Simulation summary

r2SCAN+rVV10 predicts that Ir2 Sn1 Te6 in C2/m has an atomic volume of 27.3 A^3/atom.
r2SCAN+rVV10 predicts that CuZrF6·4H2O in P2_1/c has an atomic volume of 9.8 A^3/atom.
r²SCAN predicts that Al2 Fe1 Y6 in P-62m has an atomic volume of 26.9 A^3/atom.
r2SCAN+rVV10 gives Br2 K5 Na1 O2 in Amm2 an atomic volume of 25.8 A^3/atom.
r2SCAN+U predicts that La2CuPtO6 in C2/m has an atomic volume of 12.6 A^3/atom.
r2SCAN+rVV10 predicts that RaPa2S6 in P-31m has an atomic volume of 31.0 A^3/atom.
r²SCAN predicts that As7 Co12 Zr2 in P-6 has an atomic volume of 12.9 A^3/atom.
r2SCAN+rVV10 gives Ti2SbS6 in C2/m an atomic volume of 21.2 A^3/atom.
r²SCAN gives Sr2MgSn2 in C2/m an atomic volume of 31.9 A^3/atom.
r2SCAN+rVV10 gives I8 In2 Mg3 in C2/m an atomic volume of 38.6 A^3/atom.
r²SCAN predicts that Mg8InGa2 in C2/m has an atomic volume of 21.1 A^3/atom.
r²SCAN predicts that Bi2 Ir1 Mg1 O6 in P2_1/c has an atomic volume of 12.5 A^3/atom.
r²SCAN gives Ir1 Na1 O6 Sr2 in P2_1/c an atomic volume of 13.4 A^3/atom.
r²SCAN predicts that Ca3AgAu4 in P4/mmm has an atomic volume of 21.9 A^3/atom.
r²SCAN predicts that Au1 F5 Rb2 in P4/mmm has an atomic volume of 20.5 A^3/atom.
r²SCAN gives Ba2Mg4ZnGa3 in P-4m2 an atomic volume of 26.2 A^3/atom.